Calculated properties

Within transition-state theory on HSE06-D3(BJ)//r2SCAN+rVV10 with a ωB97M-V cluster correction, the etch step (*Ge)2(*GeH)Si(OH) + HBr(g) → (*Ge)2(*GeH)SiBr + H2O(g) (HBr replacing OH) on (100) surface of Si$_{0.5}$Ge$_{0.5}$ whose dimers each carry OH on silicon and H on germanium, on alternate sides of the row (cleavage of the 1.66 Å bond of the Si initially coordinated by O at 1.66 Å and Ge at 2.39, 2.39 and 2.46 Å, cell area 1.22 nm²) (remark: r2SCAN+rVV10 missed its lab check on barriers; one random arrangement of the alloy) is found to have a log10 of the rate of crossing the barrier in s⁻¹ (from the gas at 1 Torr, per free site, 25 °C) of -4.4, a log10 of the rate of crossing the barrier in s⁻¹ (from the gas at 1 Torr, per free site, 250 °C) of -1.6, a log10 of the rate of crossing the barrier in s⁻¹ (from the gas at 1 Torr, per free site, 600 °C) of -0.1, a log10 of the rate constant of crossing the barrier in s⁻¹ (from the adsorbed state, 25 °C) of -0.1, a log10 of the rate constant of crossing the barrier in s⁻¹ (from the adsorbed state, 250 °C) of 5.2 and a log10 of the rate constant of crossing the barrier in s⁻¹ (from the adsorbed state, 600 °C) of 8.0.
The etch step (*O)3SiCl + HCl(g) → (*O)2SiCl2 + *OH (HCl breaking the Si-O back bond) on amorphous SiO$_{2}$ slab terminated with OH at an areal density of 4.1 nm⁻² (initial d(Si-O) = 1.61, 1.62, 1.64 Å and d(Si-Cl) = 2.04 Å at the reacting Si, 1.64 Å bond broken, cell area 1.45 nm²) was studied in transition-state theory on RPBE//r2SCAN+rVV10 (remark: r2SCAN+rVV10 missed its lab check on barriers; one patch of a glass that a learned potential made; one site of one small amorphous model; the reference surface relaxed to a lower form; the surface is metastable, as it has a lower form), where its log10 of the rate of crossing the barrier in s⁻¹ (from the gas at 1 Torr, per free site, 25 °C) equals -20.9, its log10 of the rate of crossing the barrier in s⁻¹ (from the gas at 1 Torr, per free site, 250 °C) equals -11.0 and its log10 of the rate of crossing the barrier in s⁻¹ (from the gas at 1 Torr, per free site, 600 °C) equals -5.7.
The etch step (*Si)3SiH + H2(g) → (*Si)2SiH2 + *SiH (H2 breaking the Si-Si back bond) on Si(111), with one H on each top Si atom (1.15 nm² cell) was studied in transition-state theory on ωB97M-V//r2SCAN+rVV10 (remark: r2SCAN+rVV10 missed its lab check on barriers), where its log10 of the rate of crossing the barrier in s⁻¹ (from the gas at 1 Torr, per free site, 25 °C) equals -47.0, its log10 of the rate of crossing the barrier in s⁻¹ (from the gas at 1 Torr, per free site, 250 °C) equals -25.0 and its log10 of the rate of crossing the barrier in s⁻¹ (from the gas at 1 Torr, per free site, 600 °C) equals -13.3.
The reaction SiHCl3(g) → SiHCl2* + Cl* (dissociative adsorption) at two bonded surface atoms (bare Ge and bare Ge) on otherwise H-passivated Ge(110) surface (slab model with a 1.36 nm² lateral cell) was studied in transition-state theory on HSE06-D3(BJ)//r2SCAN+rVV10 with a ωB97M-V cluster correction (remark: r2SCAN+rVV10 missed its lab check on barriers), where its log10 of the rate of crossing the barrier in s⁻¹ (from the gas at 1 Torr, per free site, 300 °C) equals -0.4, its log10 of the rate of crossing the barrier in s⁻¹ (from the gas at 1 Torr, per free site, 400 °C) equals -0.2, its log10 of the rate of crossing the barrier in s⁻¹ (from the gas at 1 Torr, per free site, 500 °C) equals 0.0, its log10 of the rate constant of crossing the barrier in s⁻¹ (from the adsorbed state, 300 °C) equals 6.9, its log10 of the rate constant of crossing the barrier in s⁻¹ (from the adsorbed state, 400 °C) equals 7.6 and its log10 of the rate constant of crossing the barrier in s⁻¹ (from the adsorbed state, 500 °C) equals 8.1.
Within transition-state theory on RPBE//r2SCAN+rVV10, the reaction C2H4(g) → C2H4* (addition to dangling bonds; one C atom bonds to the bare site) at a bare C atom on 4H-SiC (000-1) surface with the remaining sites H-covered (H adsorbed on a neighbouring C atom, 0.98 nm² slab cell) (remark: r2SCAN+rVV10 missed its lab check on barriers) is found to have a log10 of the rate of crossing the barrier in s⁻¹ (from the gas at 1 Torr, per free site, 1100 °C) of 0.8, a log10 of the rate of crossing the barrier in s⁻¹ (from the gas at 1 Torr, per free site, 1350 °C) of 1.2 and a log10 of the rate of crossing the barrier in s⁻¹ (from the gas at 1 Torr, per free site, 1600 °C) of 1.5.